Calculated properties

[PET-OMat-S (machine-learned potential)] CdHgZn2Te4 [Amm2]: frequency of the lowest Γ-point optical mode (negative values denote imaginary frequencies) = 24.15 cm-1, κl,avg (300 K) = 2.136 W/(m K), κl,avg (300 K, no isotope scattering) = 2.164 W/(m K)
[PET-MAD-S 1.6 (machine-learned potential)] V2Ti [I4/mmm, tetragonal] (remark: without LO-TO splitting): highest-frequency Γ mode without LO–TO splitting = 236 cm-1
[HSE06] Al2MnTi [P4/mmm, tetragonal]: largest atomic spin magnetic moment = 3.874 μB
[r2SCAN] SrCaTe2 [R-3m]: E_form = -1.98 eV/atom
[LDA] La2Ge2Se [R-3m, rhombohedral], at 6 GPa: theoretical energy gap = 0.00 eV
[SevenNet-l3i5 (machine-learned potential)] Nb2Ta [C2/m]: average volume per atom = 18.3 Å³ per atom
[PBEsol] Pt5Mn [Cmmm, orthorhombic]: average DOS within approximately ±0.2 eV of the Fermi level = 1.070 states/eV per atom, spin polarization near the Fermi level = 23.84 %, largest atomic spin magnetic moment = 3.720 μB
[r2SCAN] ZnCuY2P2O2 [P-4m2, tetragonal]: density = 5.244 g/cm3, average nearest-neighbour interatomic distance = 2.314 angstrom, a-axis length = 3.822 angstrom, c-axis lattice parameter = 8.687 angstrom, mean P-site bond distance (CN = 4) = 2.409 angstrom
[r2SCAN] LuCsO2 [P63/mmc, hexagonal]: density = 7.996 g/cm3, average nearest-neighbour interatomic distance = 2.474 angstrom, a-axis length = 3.462 angstrom, c-axis lattice parameter = 13.60 angstrom, mean O-site bond distance (CN = 3) = 2.283 angstrom; vs measured: LuCsO2 (phase not stated): density = 7.8 g/cm³
[r2SCAN+D3(BJ)+SOC] ReLi2Cl6 [R-3, rhombohedral]: total magnetic moment per atom = 0.33 Bohr magnetons per atom
[PBEsol] Sr2KO6I [R-3, rhombohedral]: average volume per atom = 15.4 Å³ per atom
[CAM-B3LYP] Cd8SSe7 [P3m1]: theoretical energy gap = 3.98 eV
[HSE06] Bi6Ag3Pt2Ni [R-3, rhombohedral]: K0 = 75 GPa
[r2SCAN] ZrHfCSe [R3m, rhombohedral]: average volume per atom = 16.1 Å³ per atom
[r2SCAN] ZnCuLa2N [P4/mmm, tetragonal]: average DOS within approximately ±0.4 eV of the Fermi level = 0.566 states/eV per atom, max. Γ phonon freq. (computed cell) = 627.6 cm-1
[r2SCAN] In6P3AsSb2 [P3m1]: density = 5.206 g/cm3, average nearest-neighbour interatomic distance = 2.619 angstrom, a-axis length = 4.351 angstrom, c-axis lattice parameter = 21.41 angstrom, mean In-site bond distance (CN = 4) = 2.671 angstrom
[HSE06] MgTi2Cu3 [P4/mmm], on the lattice of MgTi2Pd3 (remark: doubtful): frequency of the lowest Γ-point optical mode (negative values denote imaginary frequencies) = 88.73 cm-1
[PBEsol] CsPN2 [Fd-3m, cubic]: frequency of the lowest Γ-point optical mode (negative values denote imaginary frequencies) = 141.4 cm-1, direction-averaged optical dielectric constant = 5.404, static refractive index n(0) averaged over directions = 2.325, refractive index difference ne − no = 0.000
[WC] ThSiSe [I4/mmm, tetragonal], +3% shear deformation between [110] and [001]: theoretical energy gap = 0.00 eV
[r2SCAN] Co3FeCa2Si2P2 [C2, monoclinic] (remark: without LO-TO splitting): highest-frequency Γ mode without LO–TO splitting = 413 cm-1
[PBEsol] fluorite-type BaCl2 (remark: doubtful: two programs disagree under PBEsol): theoretical energy gap = 5.55 eV
[PET-OMAD-S (machine-learned potential)] SiC [I212121, orthorhombic], under biaxial strain of -1% in the (001) plane: strain energy = 2.024 meV per atom, mean in-plane stress (negative in compression) = -3.014 GPa
[optB86b-vdW] NbSe2 [C2/m]: average DOS within approximately ±0.4 eV of the Fermi level = 0.548 states/eV per atom
[PET-OMAD-S (machine-learned potential)] Al4As3Sb [Pmm2, orthorhombic] (remark: without LO-TO splitting): highest-frequency Γ mode without LO–TO splitting = 363 cm-1
[PBEsol+SOC] hexagonal FeTe [P63/mmc]: total magnetic moment per atom = 0.72 Bohr magnetons per atom
[PBEsol] Al2NbTi2 [Amm2, orthorhombic]: frequency of the lowest Γ-point optical mode (negative values denote imaginary frequencies) = 35.63 cm-1
[PBEsol] PdPtTi6 [Pm-3, cubic]: VRH Poisson's ratio = 0.343, polycrystalline P-wave velocity = 5.472 km/s, shear sound speed (polycrystalline) = 2.674 km/s, θD from elastic constants = 358.5 K
[DD-r2SCANH] LuYCsF7 [Amm2, orthorhombic]: theoretical direct band gap = 12.11 eV
[MACE-MPA-0 (machine-learned potential)] NbBiO4 [I41/a, tetragonal]: frequency of the lowest Γ-point optical mode (negative values denote imaginary frequencies) = 65.33 cm-1
[PBEsol] Hf2IrCo3 [R-3m] (remark: doubtful: it relaxed to a cell whose proportions differ from the given one's by over 8%): frequency of the lowest Γ-point optical mode (negative values denote imaginary frequencies) = 64.77 cm-1
[r2SCAN+D3(BJ)] Pt2TiSe5Te [Cm, monoclinic]: E_form = -0.63 eV/atom
[TPSS] Ba4TeO3 [Pm-3m, cubic] (remark: doubtful: it includes the strain energy of another functional's geometry): E_form = -1.89 eV/atom